When Ti₃Sn [Pm3̄m, cubic] (+1.5% uniaxial strain along [001]) is calculated with GGA-PBE, the calculated energy band gap is 0.00 eV.
We ran r²SCAN on In2PAs [R3m] (remark: doubtful: it includes the strain energy of another functional's geometry) and found that its E − E(R3̄m) is -254.5 meV per atom.
When CaCo₂O₄ [Pnma, orthorhombic] (+1% uniaxial strain along [100], other dimensions held) is calculated with HSE, the calculated energy band gap is 3.48 eV.
We ran LDA on TaW₃ [Cmmm, orthorhombic] and found that its mean atomic volume is 15.7 Å³/atom.
We ran HSE on an ultrathin sheet of ScSbSeTe₂ (-1% uniaxial strain along a shortest lattice vector) and found that its calculated minimum vertical band gap is 1.325 eV.
When InGa₄AlN₆ [P3m1, trigonal] is calculated with SevenNet-l3i5 (machine-learned potential), the lowest zone-centre optic mode frequency (negative when imaginary) is 63.59 cm^-1.
When GaAlS₃ [Cc, monoclinic] (+1.5% biaxial strain in the (001) plane) is calculated with GLLB-SC, the calculated energy band gap is 4.03 eV.
We ran GGA-PBEsol on In₂Ga₂SSe₃ [P3m1, trigonal] (+2% biaxial strain in the (0001) plane) (remark: doubtful: the gap is so narrow that the bands may be inverted) and found that its electron band mass is 0.10 mₑ.
When TaWS₂Se₂ [P3m1, trigonal] (-0.8% biaxial strain in the (0001) plane) is calculated with PBE+D3(BJ), the unit-cell edge length a is 3.263 Å, the cell parameter along the c axis is 12.38 Å, the ρ_calc is 8.535 g/cm3, the mean distance to the closest neighbouring atom is 2.474 Å, the d_min(S–first shell) is 2.420 Å and the distance from S to its farthest first-shell neighbor is 2.445 Å.
When ReMoSTe₃ [P3m1, trigonal] is calculated with LDA (remark: doubtful: it includes the strain energy of another functional's geometry), the formation energy from the elements is -0.14 eV atom⁻¹.
We ran GGA-PBEsol on Au₃In₄Sn₂ [P3̄m1, trigonal] (+1.5% uniaxial strain along [0001]) and found that its DOS within ~0.2 eV of EF is 0.360 states/eV per atom, its energy relative to the unstrained structure is 1.008 meV per atom and its uniaxial stress (tension positive) is 0.995 GPa.
When FeNiO2 [P3m1] is calculated with SevenNet-0 (machine-learned potential), the mean atomic volume is 10.1 Å³/atom.